Simulation summary

* antifluorite Mg2Ge (space group Fm-3m), Cu on Mg's site, in the growth that favours it most: r²SCAN with HSE06 band edges formation energy with Fermi level at valence band top (charge 0) 1.12 eV, formation energy with Fermi level at valence band top (charge -1) 1.14 eV
* Y6Mg5Zn (space group Cmmm), (010) surface, ending in 2 Mg over 2 Y: DFT (r2SCAN) work function 3.7 eV